{"formula": "interstitial F atom in the subsurface layers of the Co/Si-terminated CoSi₂(110) slab", "case": "F adlayer at 9.9 at./nm² (8 at./cell), most weakly held atom buried at its energetically preferred site no more than 2.15 Å down, rest of the layer still on the surface", "xc": "r²SCAN+rVV10 on rescaled rev-vdW-DF2 geometries", "remark": "the same calculation in rev-vdW-DF2 missed its lab check on pure metals; the layer reconstructs the surface, and other reconstructions may be lower; reference state: metastable, as a structure with a displaced host atom lies lower", "energy relative to adsorbed F [eV]": 3.28}
{"formula": "interstitial F atom in the subsurface layers of the Ni/Si-terminated NiSi(010) slab", "case": "b < a < c setting, least strongly bound F of an adlayer of 10.4 nm⁻² (6/cell), others kept on the surface, lowest-energy site at 2.15 to 4.3 Å depth", "xc": "rev-vdW-DF2", "remark": "this method missed its lab check on pure metals; a whole plane shifted sideways, so it may depend on the slab's size; metastable, as a structure with a displaced host atom lies lower; reference state: metastable, as a structure with a displaced host atom lies lower", "energy relative to adsorbed F [eV]": 3.58}
{"formula": "subsurface interstitial F under the Pt(111) surface", "case": "the most weakly bound atom of an adsorbed layer of 4.2 F atoms/nm² (2 per cell), with the others left on the surface, most stable site up to 2.15 Å deep", "xc": "RPBE on rescaled rev-vdW-DF2 geometries", "remark": "the same calculation in rev-vdW-DF2 missed its lab check on pure metals; metastable, as a structure with a displaced host atom lies lower", "energy relative to adsorbed F [eV]": 2.64}